Computed values

crystal, symmetry, case, method, remark, result, observed
Zr2As3PS12, Pm, -, GGA-PBEsol, -, hole effective mass mh* harmonically averaged over directions 0.874 m_e, -
Cu4InGa3O8, P-3m1, -, r²SCAN, doubtful, hole effective mass mh* harmonically averaged over directions 3.341 m_e, -
Au3AgO2, R-3m, -, PBE+D3(BJ), -, hole effective mass mh* harmonically averaged over directions 0.309 m_e, -
dicopper selenide, Pn-3m, under 1.5 GPa pressure, GGA-PBEsol, doubtful, hole effective mass mh* harmonically averaged over directions 0.632 m_e, Cu2Se (phase not stated) at ambient pressure: hole mass = 0.5 m_e (300 K)
BiSb3Se6, R3m, -, LAK, doubtful: the gap is so narrow that the bands may be inverted, hole effective mass mh* harmonically averaged over directions 0.085 m_e, -
caesium lead triiodide, Pm-3m, at the lattice parameters of CsPbBr3, vdW-DF-cx, -, hole effective mass mh* harmonically averaged over directions 0.039 m_e, -
scandium orthoaluminate, R32, "+2% [0001] uniaxial strain, lateral dimensions fixed", GGA-PBEsol, doubtful, hole effective mass mh* harmonically averaged over directions 1.742 m_e, -
TiHfMg4S8, P2221, -, r²SCAN, -, hole effective mass mh* harmonically averaged over directions 0.757 m_e, -
TiZr2HfO8, Pm, (100) plane strained biaxially by -0.75%, GGA-PBEsol, doubtful, hole effective mass mh* harmonically averaged over directions 1.461 m_e, -
Zn2CdMgO4, Amm2, "under biaxial strain of +2.4% in the (001) plane, other dimensions fixed", MS2, -, hole effective mass mh* harmonically averaged over directions 0.486 m_e, -
CsLaZr2O6, Amm2, -3% uniaxial strain along [010], GGA-PBE, -, "hole effective mass mh* harmonically averaged over directions 1.427 m_e; strain energy Es 8.931 meV/atom; uniaxial stress (+ tensile, − compressive) -6.394 GPa", -
Al3As2Sb, Cm, -, DFT-LDA, doubtful, hole effective mass mh* harmonically averaged over directions 0.226 m_e, -